1. LuNbO4 (space group C2/m), (110) surface plane, 11.3 Å slab: HSE06 hybrid DFT ionization potential (IP) 7.6 eV
2. Ag2HgGeTe3S (space group P1): evGW@r²SCAN calculated E_gap 0.8 eV